Computed values

Compound, Case, Functional, Remark, "Polymorph energy of the bulk from which the slab was cut, measured from the monoclinic (P21/c) bulk [meV per cation]"
unsupported (100) nanosheet comprising 10 cationic layers of t-HfO2 (P42/nmc), "indices defined for lattice constants 3.6, 3.6, 5.2 Å, nothing adsorbed", r2SCAN+rVV10, not checked against measurements, 127.8